Simulation summary

According to HSE06+SOC, electron transport in ordered ZrTe0.5S1.5 (space group C2/m, no. 12) has a Seebeck coefficient at 300 K (doping 1e+18 per cm³) of -583 μV/K, a Seebeck coefficient at 300 K (doping 1e+19 per cm³) of -388 μV/K, a Seebeck coefficient at 300 K (doping 1e+20 per cm³) of -199 μV/K and a Seebeck coefficient at 300 K (doping 1e+21 per cm³) of -76 μV/K.
At the HSE06+SOC level, electron transport in RbNa2BO3 (space group Pmmn, no. 59) shows a Seebeck coefficient at 300 K (doping 1e+18 per cm³) of -395 μV/K, a Seebeck coefficient at 300 K (doping 1e+19 per cm³) of -205 μV/K and a Seebeck coefficient at 300 K (doping 1e+20 per cm³) of -64 μV/K.
At the r2SCAN+SOC level, electrons in TaBO4 (space group I41/amd) shows a Seebeck coefficient at 300 K (doping 1e+18 per cm³) of -796 μV/K, a Seebeck coefficient at 300 K (doping 1e+19 per cm³) of -598 μV/K, a Seebeck coefficient at 300 K (doping 1e+20 per cm³) of -400 μV/K and a Seebeck coefficient at 300 K (doping 1e+21 per cm³) of -203 μV/K.
According to HSE06+SOC, electron transport in calcite (CaCO3) has a Seebeck coefficient at 300 K (doping 1e+18 per cm³) of -624 μV/K, a Seebeck coefficient at 300 K (doping 1e+19 per cm³) of -426 μV/K, a Seebeck coefficient at 300 K (doping 1e+20 per cm³) of -236 μV/K and a Seebeck coefficient at 300 K (doping 1e+21 per cm³) of -101 μV/K.
According to r2SCAN+SOC, valence-band holes in SrO2 (space group I4/mmm, no. 139) has a Seebeck coefficient at 300 K (doping 1e+18 per cm³) of 712 μV/K, a Seebeck coefficient at 300 K (doping 1e+19 per cm³) of 514 μV/K, a Seebeck coefficient at 300 K (doping 1e+20 per cm³) of 319 μV/K and a Seebeck coefficient at 300 K (doping 1e+21 per cm³) of 142 μV/K.
At the HSE06+SOC level, valence-band holes in alpha-HIO3 shows a Seebeck coefficient at 300 K (doping 1e+18 per cm³) of 621 μV/K, a Seebeck coefficient at 300 K (doping 1e+19 per cm³) of 424 μV/K, a Seebeck coefficient at 300 K (doping 1e+20 per cm³) of 240 μV/K and a Seebeck coefficient at 300 K (doping 1e+21 per cm³) of 95 μV/K.
At the HSE06+SOC level, valence-band holes in BaGa2As2O7 (space group R32, no. 155) shows a Seebeck coefficient at 300 K (doping 1e+18 per cm³) of 682 μV/K, a Seebeck coefficient at 300 K (doping 1e+19 per cm³) of 485 μV/K, a Seebeck coefficient at 300 K (doping 1e+20 per cm³) of 295 μV/K and a Seebeck coefficient at 300 K (doping 1e+21 per cm³) of 146 μV/K.
At the r2SCAN+SOC level, electron transport in Sr4Mg3F14 (space group P-62m, no. 189) shows a Seebeck coefficient at 300 K (doping 1e+18 per cm³) of -414 μV/K, a Seebeck coefficient at 300 K (doping 1e+19 per cm³) of -223 μV/K and a Seebeck coefficient at 300 K (doping 1e+20 per cm³) of -74 μV/K.